hexagonal Al4P2S3 in #187 was studied in PBE, where its bulk modulus equals 80 GPa.

Within PET-OMAD-S (machine-learned potential), orthorhombic Sn3SiGe2 in #44 is found to have a bulk modulus of 52 GPa.

Within PET-OMat-S (machine-learned potential), orthorhombic TaNbCN in #25 is found to have a bulk modulus of 288 GPa.

monoclinic Ga2AlAs3 in #6 was studied in PET-OMat-S (machine-learned potential), where its bulk modulus equals 62 GPa.

Within rigid-ion Morse (force field), triclinic SnGeSi2O8 in #1 is found to have a bulk modulus of 3 GPa.

Within PET-OMat-S (machine-learned potential), cubic Al3Co in #221 is found to have a bulk modulus of 132 GPa.

PtFeCo3Ni3 in C2/m was studied in EAM (force field), where its bulk modulus equals 185 GPa.

Within PBEsol+D3(BJ), Li6CdCl8 in Fm-3m is found to have a bulk modulus of 36 GPa.

Within PET-OMAD-S (machine-learned potential), monoclinic GeSi3C3Sn in #6 (remark: doubtful: it relaxed to a cell whose proportions differ from the given one's by over 8%) is found to have a bulk modulus of 136 GPa.

Within SevenNet-l3i5+D3(BJ) (machine-learned potential), InGaAl2O6 in R3 is found to have a bulk modulus of 204 GPa.

Within LDA, tetragonal ScAlN2 in #123 is found to have a bulk modulus of 243 GPa.

Within PET-OMAD-S (machine-learned potential), rhombohedral GaAl4P3As2 in #160 is found to have a bulk modulus of 76 GPa.

L12 PdCu3 in #221 was studied in EAM (force field), where its bulk modulus equals 123 GPa.

Al5P2As3 in R3m was studied in SevenNet-0 (machine-learned potential), where its bulk modulus equals 77 GPa.

Within SevenNet-l3i5 (machine-learned potential), monoclinic Mg2Hg3ZnTe6 in #8 is found to have a bulk modulus of 35 GPa.

tetragonal K4I2BrCl in #139 was studied in PET-OMat-S (machine-learned potential), where its bulk modulus equals 14 GPa.

Within SevenNet-0 (machine-learned potential), rhombohedral Mg2GaAl3O8 in #166 is found to have a bulk modulus of 175 GPa.

Cd2Hg2S3Se in Pmm2 was studied in PET-MAD-S 1.6 (machine-learned potential), where its bulk modulus equals 54 GPa.

Within PBEsol, In2Ga3BAl2P8 in Pm is found to have a bulk modulus of 84 GPa.

Within PET-MAD-S 1.6 (machine-learned potential), monoclinic Al3InP2Sb2 in #8 is found to have a bulk modulus of 60 GPa.

Within PET-OMat-S (machine-learned potential), trigonal Sn5SiGe6 in #156 is found to have a bulk modulus of 47 GPa.

Within PBEsol, rhombohedral Ta2MoN3 in #155 is found to have a bulk modulus of 367 GPa.

monoclinic ZnCdV2O7 in #5 was studied in PBEsol, where its bulk modulus equals 102 GPa.

KH2P in P21/m was studied in PBE, where its bulk modulus equals 11 GPa.